Computed values

[DFT (r2SCAN)] InGaZnO4 (amorphous, low density, 5.24 g/cm³), O atom (bonded to 1 In, 1 Ga and 1 Zn; 2.40 Å from the defect) at an O vacancy (charge 0; the missing O was bonded to 1 In, 1 Ga and 1 Zn; nearest metals Zn at 1.7 Å, In at 1.7 Å, Ga at 2.8 Å, In at 3.1 Å and Ga at 3.3 Å) (remark: not checked against measurements; a learned potential made the glass; with the core hole its sign may differ): initial-state O 1s core-level binding energy shift relative to the O average in the defect-free film = 0.24 eV, initial-state ΔBE(O 1s) vs. the same atom without the defect = 0.55 eV